## CuMnSnSe4 in Imma
DFT-r2SCAN results
net magnetization: 0.29 T
spin polarisation at the Fermi level: 78 %